Calculated properties

| Crystal | Space group | System | Theory | Remark | Result |
|---|---|---|---|---|---|
| (11-20) HfTeH2 surface | R3m | 10.6 Å film | HSE | - | film thickness (nucleus to nucleus) 9.822 Å; shortest interatomic distance 1.875 Å |
| Mg6RhAg2 | P-3m1 | neutral Ag-on-Mg antisite (next to 4 Ag, 7 Mg and 3 Rh), 36-atom cell, from the pure elements | HSE | doubtful: it includes the strain energy of another functional's geometry | E_f 0.7 eV |
| Sr3SiO5 | I4/mcm | Pb_Sr (10-fold site), 1 in 12 | HSE | doubtful: it includes the strain energy of another functional's geometry | energy of substitution 4.4 eV |
| Fe4Pt3Pd2 | C2/m | - | r²SCAN+SOC | - | computed band-gap energy 0.0 eV |
| La2Ir2Ni | C2/m | Pt_Ir, 1 in 12 | HSE | - | density of electronic states g(E) within roughly 0.4 eV on either side of the Fermi level 0.424 states/eV per atom |
| (100) InGaAs2 surface | P-4m2 | 14.5 Å film | r²SCAN | - | γ_surf 0.6 J/m2 |
| InAl3P3As | Pmm2 | neutral P-on-In antisite, 32-atom cell | evGW@r²SCAN | doubtful: the k-points may have missed a band edge, or a crossing of bands | computed E_LUMO − E_HOMO 0.544 eV |
| Y2Cu4GaAl3 | C222 | Si_Al (4-fold site), 1 in 9 | MACE-MPA-0 (machine-learned potential) | - | energy of substitution 0.0 eV |
| Zn2Ge3O8 | C2/m | (100) surface, 9.6 Å film | HISS | - | computed min. direct gap 5.626 eV |
| ScVO4 | Cmcm | Sn_V, 1 in 6 | r²SCAN | - | energy of substitution 6.7 eV |
| PdNiGe | P4/nmm | Au substituting for Ge, 1 in 8 | GGA-PBEsol | - | density of electronic states g(E) within roughly 0.4 eV on either side of the Fermi level 0.401 states/eV per atom |
| BaCu2O3 | Cmmm | neutral O vacancy (3-fold site), 36-atom cell, from the pure elements | HSE | doubtful: it includes the strain energy of another functional's geometry | E_f 0.6 eV |
| BaCu2Al3 | Cmcm | Ni substituting for Cu, 1 in 8 | r²SCAN | - | unit-cell edge length a 10.90 Å; unit-cell parameter b 8.037 Å; c 5.185 Å; average distance from the dopant site to its 8 nearest neighbors 2.516 Å; lattice volume change on a per-atom basis -0.730 % |
| LaY3Ni14 | R3m | - | r²SCAN | - | net spin moment 0.2 μB per atom |
| Mg2AlGa3O8 | R-3m | - | G0W0+BSE | - | refractive index at 589 nm including excitonic effects 1.858 |
| (11-20) Hf2ZnN surface | R-3m | 9.6 Å film | vdW-DF3-opt1 | - | density of electronic states g(E) within roughly 0.2 eV on either side of the Fermi level 0.522 states/eV per atom |
| (101) Ru2Co2CuAl5 surface | P4/mmm | 11.6 Å film | r²SCAN+rVV10 | doubtful: it includes the strain energy of another functional's geometry | γ_surf 2.8 J/m2 |
| MgZnO2 | Pmm2 | neutral V_Zn (site 1 of 3), 32-atom cell | HLE16 | - | net magnetic moment of the simulation cell (spin only) 2.004 μ_B; highest spin moment of any atom 0.463 μ_B |
| Sr3Ni4Ge4 | I-43m | - | optB86b-vdW | - | density of electronic states g(E) within roughly 0.4 eV on either side of the Fermi level 0.620 states/eV per atom |
| (001) WPt8 surface | I4/mmm | 5.8 Å film | r²SCAN+SOC | - | work function φ 5.4 eV |
| Sc3Ru3BP2 | P-62m | Cu_Ru, 11.1% Cu | r²SCAN | - | unit-cell edge length a 6.537 Å; c 3.436 Å; average distance from the dopant site to its 12 nearest neighbors 2.699 Å; lattice volume change on a per-atom basis 0.153 % |
| PbCd3Se2Te2 | Pm | neutral Te_Pb, 32-atom cell | RS-DDH | - | computed max. energy gap near EF 1.396 eV; computed E_LUMO − E_HOMO 1.396 eV |
| BaPbHf2O6 | Amm2 | Ga_Pb, 1 in 4 | HISS | - | computed max. energy gap near EF 2.518 eV; computed E_LUMO − E_HOMO 2.518 eV; net magnetic moment of the simulation cell (spin only) 1 μ_B; highest spin moment of any atom 0.228 μ_B |
| (100) Zr8Cu surface | I4/mmm | 4.7 Å film | HSE | - | work function φ 3.4 eV |
| (10-10) Ti6In2O surface | P-3m1 | 20.3 Å film | DFT-LDA | - | work function φ 4.3 eV |
| (001) Na2HgF4 surface | C2/m | 5.1 Å film | SevenNet-0 (machine-learned potential) | - | γ_surf 0.2 J/m2 |
| W2RuCuAl4 | Pmm2 | neutral V_Al (next to 6 Al, 2 Ru and 4 W), 32-atom cell | HSE | - | density of electronic states g(E) within roughly 0.4 eV on either side of the Fermi level 0.326 states/eV per atom |
| GeSiO4 | I-4 | Ga_Ge, 1 in 5 | r²SCAN | - | energy of substitution 2.4 eV |
| (100) FeRhCu2 surface | I-4m2 | 7.3 Å film | r²SCAN | - | work function φ 4.6 eV |
| ZrPt4Hg4 | I4/mmm | - | r²SCAN | - | mass density 16.83 g/cm³; nearest-neighbor distance averaged over all atoms 2.834 Å; unit-cell edge length a 8.614 Å; c 4.451 Å; mean bond length at the Hg site for 12-fold coordination 2.960 Å |
| In4Ga2P3Sb3 | P1 | Ge_In (site 2 of 2), 1 in 8 | MS-B86bl | - | computed E_LUMO − E_HOMO 0.000 eV |
| TiTaSi | - | (100) film, about 11 Å thick (on the ordered crystal's own axes) | r²SCAN | - | work function φ 4.1 eV |